First-principles data

With PET-MAD-S 1.6 (machine-learned potential), we obtain for ZnCd2Mg2Te5 (space group I-4m2) a lowest optical phonon at the zone centre (negative if imaginary) of 31.20 cm⁻¹, a mean lattice thermal conductivity at 300 K of 5.022 W/(m K), a lattice thermal conductivity across the c axis at 300 K of 5.843 W/(m K) and a mean lattice thermal conductivity at 300 K with a single isotope of each element of 5.146 W/(m K). Calculations on AlSr3O (space group Pm-3m) (lattice parameters set to Sr3InO values) with SevenNet-l3i5 (machine-learned potential) yield a lowest optical phonon at the zone centre (negative if imaginary) of 67.20 cm⁻¹.